DFT results

Compound	System	Method	Remark	Result
P diffusion along the Σ13 (31-40)[0001] symmetric tilt grain boundary in hcp Ru	-	DFT (r2SCAN)	this method missed its lab check	activation energy including any defect formation (along [0001]) 2.34 eV; activation energy including any defect formation (along [5-720]) 2.72 eV; activation energy in the easiest direction minus the bulk's -1.28 eV; activation energy in the easiest direction minus the bulk's, plus the segregation energy -3.52 eV
in-plane Zr diffusion in the Σ5 (310)/[001] symmetric tilt GB of BCC Mo	-	DFT (r2SCAN)	this method missed its lab check	activation energy including any defect formation (along [1-30]) 3.75 eV
intergranular titanium diffusion along the Σ3(112)[1-10] symmetrical tilt boundary in fcc aluminum	-	DFT (r2SCAN)	this method missed its lab check	activation energy including any defect formation (along [1-10]) 1.67 eV; activation energy including any defect formation (along [11-1]) 2.00 eV; activation energy in the easiest direction minus the bulk's -0.65 eV; activation energy in the easiest direction minus the bulk's, plus the segregation energy -0.84 eV
diffusion of N along the Mo(110)–TiN(111) coincidence boundary, TiN being Ti-terminated	matched at 14:13 surface cells, rotated by 0.8°, TiN strained by 0.2% and -2.7%	DFT (r2SCAN)	this method missed its lab check; an idealized interface	activation energy including any defect formation (along [-111]) 2.24 eV; activation energy including any defect formation (along [1-12]) 2.24 eV; activation energy in the easiest direction minus the bulk's 1.45 eV; activation energy in the easiest direction minus the bulk's, plus the segregation energy -1.41 eV
B migration along the Σ5 (310)[001] symmetric tilt grain boundary in fcc Rh	-	DFT (PBEsol)	the same calculation in r2SCAN missed its lab check	activation energy including any defect formation (along [001]) 1.29 eV; activation energy including any defect formation (along [1-30]) 1.13 eV; activation energy in the easiest direction minus the bulk's -1.18 eV; activation energy in the easiest direction minus the bulk's, plus the segregation energy -2.46 eV
H diffusion along the coincidence interface of Mo(110) with N-terminated wurtzite AlN(000-1)	matched at 6:5 surface cells, rotated by 19.5°, AlN strained by 1.4% and -0.6%	DFT (r2SCAN)	this method missed its lab check; an idealized interface	activation energy including any defect formation (along [-111]) 0.71 eV; activation energy including any defect formation (along [1-12]) 0.71 eV; activation energy in the easiest direction minus the bulk's 0.54 eV; activation energy in the easiest direction minus the bulk's, plus the segregation energy -0.03 eV
Ti diffusion along the coincidence interface of Ru(0001) with Ti-terminated TiN(111)	matched at 16:13 surface cells, rotated by 13.9°, TiN strained by 0.3% and 0.3%	DFT (r2SCAN)	this method missed its lab check; an idealized interface	activation energy including any defect formation (along [2-1-10]) 4.12 eV; activation energy including any defect formation (along [01-10]) 4.12 eV; activation energy in the easiest direction minus the bulk's -0.94 eV; activation energy in the easiest direction minus the bulk's, plus the segregation energy -1.14 eV
nitrogen volume diffusion in crystalline fcc iridium	-	RPBE	the same calculation in r2SCAN missed its lab check	activation energy including any defect formation 2.01 eV
S migration along the Σ5 (310)[001] symmetric tilt grain boundary in fcc Au	-	DFT (r2SCAN)	this method missed its lab check; may depend on the cell's width	activation energy including any defect formation (along [1-30]) 0.71 eV; activation energy in the easiest direction minus the bulk's -0.02 eV; activation energy in the easiest direction minus the bulk's, plus the segregation energy -0.82 eV
diffusion of Si along the Rh(111)–TaN(0001) coincidence boundary, with N-terminated WC-type TaN	matched at 16:13 surface cells, rotated by 13.9°, TaN strained by 1.5% and 1.5%	RPBE	the same calculation in r2SCAN missed its lab check; an idealized interface	activation energy including any defect formation (along [-101]) 1.76 eV; activation energy including any defect formation (along [1-21]) 1.76 eV; activation energy in the easiest direction minus the bulk's -0.86 eV; activation energy in the easiest direction minus the bulk's, plus the segregation energy -1.16 eV
Bi diffusion along the coincidence interface of Cu(111) with Si-terminated 3C-SiC(111)	matched at 13:9 surface cells, rotated by 13.9°, SiC strained by -1.4% and -1.4%	DFT (r2SCAN)	this method missed its lab check; an idealized interface	activation energy including any defect formation (along [-101]) 1.75 eV; activation energy including any defect formation (along [1-21]) 1.75 eV; activation energy in the easiest direction minus the bulk's 0.29 eV; activation energy in the easiest direction minus the bulk's, plus the segregation energy -0.36 eV